DFT results

vdW-DF-cx gives the (11$\bar{2}$0) surface of Al$_2$PAs (R3m) (3.9 Å film) an electron affinity of 3.6 eV.

PBE0@PBE gives the (110) surface of TlI (Fm-3m) (15.1 Å film) a calculated E$_g$ of 3.8 eV. When bulk TlI (Cmcm) is measured, the band gap is 2.8 eV.